Simulation summary

beta-Ga₂O₃, substitutional Ca impurity at the Ga site neighboring a substitutional N impurity at the O site, charge +3, spin 1/2, on the O site with 3 Ga at a mean 1.91 Å and the Ga site with 6 O at a mean 2.00 Å, about C1 symmetry, nucleus: O with 1 N at 1.33 Å and 1 Ga at 2.02 Å, 1.33 Å from the atom with the most spin by PBEsol on HSE06 geometries -> isotropic ¹⁷O hyperfine constant A_iso -8.09 MHz, A_dip(¹⁷O) (A∥ = A_iso + 2A_dip) -28.9 MHz, ¹⁷O nuclear quadrupole coupling e²Qq/h -10.5 MHz, Voronoi atomic spin population ρ 0.166 electrons
corundum (Al₂O₃), substitutional Ag impurity at the Al site, charge +1, spin 1/2, about C1 symmetry, nucleus: O with 3 Al at 1.86 to 1.99 Å and 1 Ag at 1.96 Å, 1.96 Å from the atom with the most spin by PBEsol on HSE06 geometries -> isotropic ¹⁷O hyperfine constant A_iso -8.92 MHz, A_dip(¹⁷O) (A∥ = A_iso + 2A_dip) -4.97 MHz, ¹⁷O nuclear quadrupole coupling e²Qq/h -7.14 MHz, Voronoi atomic spin population ρ 0.026 electrons
alpha-quartz SiO₂ [P3₂21], substitutional Tc impurity at the Si site, charge 0, spin 1/2, about C2 symmetry, nucleus: O with 2 Si at 1.62 Å, 3.5 Å from the atom with the most spin, mean of 2 alike by PBEsol on HSE06 geometries (remark: the ground state is unsure) -> isotropic ¹⁷O hyperfine constant A_iso -0.86 MHz, A_dip(¹⁷O) (A∥ = A_iso + 2A_dip) -0.35 MHz, ¹⁷O nuclear quadrupole coupling e²Qq/h -5.13 MHz, Voronoi atomic spin population ρ 0.001 electrons
rutile (TiO₂), substitutional Mg impurity at the Ti site neighboring a substitutional Mg impurity at the Ti site, charge -1, spin 1/2, about C1 symmetry, nucleus: O with 3 Ti at 1.90 to 2.01 Å, 2.53 Å from the atom with the most spin by r2SCAN on HSE06 geometries (remark: this charge is never the stable one; in a test radical the isotropic part was over 25% off the all-electron value) -> isotropic ¹⁷O hyperfine constant A_iso -3.86 MHz, A_dip(¹⁷O) (A∥ = A_iso + 2A_dip) -2.96 MHz
monoclinic HfO₂, substitutional Nb impurity at the Hf site neighboring a substitutional S impurity at the O site, charge 0, spin 1/2, on the O site with 3 Hf at a mean 2.08 Å, about C1 symmetry, nucleus: O with 2 Hf at 2.07 to 2.08 Å and 1 Nb at 2.09 Å, 2.09 Å from the atom with the most spin by HSE06 hybrid DFT -> isotropic ¹⁷O hyperfine constant A_iso 2.50 MHz, A_dip(¹⁷O) (A∥ = A_iso + 2A_dip) -4.23 MHz, Voronoi atomic spin population ρ 0.038 electrons, p-projected spin magnetization within the atom's PAW sphere 0.009 electrons
m-ZrO₂, substitutional Ti impurity at the Zr site neighboring interstitial O, charge +1, spin 1/2, about C1 symmetry, nucleus: O with 2 Zr at 2.06 to 2.08 Å and 1 Ti at 2.10 Å, 3.2 Å from the atom with the most spin by HSE06 hybrid DFT -> isotropic ¹⁷O hyperfine constant A_iso -4.25 MHz, A_dip(¹⁷O) (A∥ = A_iso + 2A_dip) -2.87 MHz, Voronoi atomic spin population ρ 0.016 electrons, net s-electron spin within the atom's projector augmented-wave sphere 0.001 electrons, p-projected spin magnetization within the atom's PAW sphere 0.014 electrons